{"formula": "PdLaSb", "sg": "No. 194", "case": "neutral Pd vacancy, Pd-rich", "xc": "r2SCAN", "formation energy [eV]": 1.02}
{"formula": "ordered Mn₃Sn₀.₁₂₅Si₀.₈₇₅O₄F₂", "sg": "No. 8", "xc": "r2SCAN+U", "magnetization M [μ_B/atom]": 0.00}
{"formula": "CdAg₂SiTe₃S", "sg": "No. 8", "xc": "HSE06", "computed minimum direct band gap [eV]": 1.20, "computed band gap in the presence of spin-orbit coupling [eV]": 1.08}
{"formula": "AlAu₂ZnF₇", "sg": "No. 74", "xc": "HSE06", "computed minimum direct band gap [eV]": 1.63}
{"formula": "BiYCaSrO₆", "sg": "No. 2", "xc": "r2SCAN+rVV10", "magnetization M [μ_B/atom]": 0.00}
{"formula": "CdBeSi₂As₄", "sg": "No. 82", "xc": "the study of doping limits (r2SCAN, against HSE06's band edges)", "n-type doping limit below the CBM [eV]": 0.52, "p-type doping limit relative to the valence band maximum [eV]": 0.10}
{"formula": "Al₈As₇N", "sg": "No. 216", "xc": "r2SCAN+rVV10", "B_0 [GPa]": 83}
{"formula": "Pb₇Cu₈Ho₈Ca", "sg": "No. 42", "xc": "r2SCAN", "remark": "4f moments left out", "magnetization M [μ_B/atom]": 0.00}
{"formula": "PtGeSe", "sg": "Pca21", "measured": "density 10.57 g/cm³ (X-ray density)", "xc": "r2SCANh", "computed minimum direct band gap [eV]": 1.63, "computed band gap in the presence of spin-orbit coupling [eV]": 1.01, "crystal density [g/cm^3]": 10.44, "E_compound − E_competing phases [meV/atom]": -193}
{"formula": "GaInZn₃O₆", "sg": "No. 160", "xc": "r2SCAN", "ionisation energy of a hydrogen-like donor [meV]": 33.9, "hydrogenic donor radius [Å]": 20.6, "static dielectric constant for point-charge screening": 10.2}
{"formula": "WC-type TaN", "measured": "TaN (ε, P-62m): Young's modulus 575.65 GPa (293 K)", "xc": "r2SCAN", "shear modulus G [GPa]": 258, "E [GPa]": 624}
{"formula": "CaDy2Te4", "sg": "P2/m", "xc": "r2SCAN+rVV10", "remark": "4f moments left out", "magnetization M [μ_B/atom]": 0.00}
{"formula": "Sn₅Ag₆Dy₃", "sg": "No. 71", "xc": "r2SCAN+rVV10", "B_0 [GPa]": 87}
{"formula": "Ga₂Nd₄O₉", "sg": "No. 14", "xc": "r2SCAN", "B_0 [GPa]": 124}
{"formula": "CuRhHf₄", "sg": "No. 65", "xc": "r2SCAN+rVV10", "mean atomic volume [A^3/atom]": 18.3}
{"formula": "BiGa7Al24N32", "sg": "Cm", "xc": "r2SCANh", "computed band gap in the presence of spin-orbit coupling [eV]": 2.69, "crystal density [g/cm^3]": 4.31, "E_compound − E_competing phases [meV/atom]": 74}
{"formula": "Al₂MgSe₄", "sg": "No. 82", "xc": "r2SCAN+rVV10", "mean atomic volume [A^3/atom]": 25.1}
{"formula": "La₂CCl (101̄4)", "sg": "No. 166", "xc": "r2SCAN", "specific surface energy [J/m2]": 0.68}
{"formula": "Ruddlesden-Popper Ti₂Ca₃O₇", "xc": "r2SCAN", "B_0 [GPa]": 156}
{"formula": "AlAg₅", "sg": "No. 12", "xc": "r2SCAN", "computed band-gap energy [eV]": 0.00}
{"formula": "beta-AlCaNaF₆", "xc": "r2SCAN", "total (electronic + ionic) dielectric constant": 5.8}
{"formula": "ZrAs", "sg": "No. 225", "case": "no spin", "xc": "r2SCAN", "crystal density [g/cm^3]": 6.78, "cohesive energy E_c [eV per atom]": 5.54, "DOS at the Fermi level [per eV per atom]": 0.505}
{"formula": "chalcopyrite MgSiAs2", "sg": "I-42d", "xc": "HSE06 with spin-orbit coupling where it matters, averaged at 300 K, over all directions", "⟨m_h*⟩ (HSE06) [m_e]": 0.38}
{"formula": "Nb₃B₄", "sg": "No. 71", "case": "Rh at infinite dilution", "xc": "r2SCAN", "solution energy of Rh [eV]": 0.52, "E_sol(Rh) at the solubility limit [eV]": 0.90, "change in supercell volume due to one Rh atom [Å^3]": -2.4}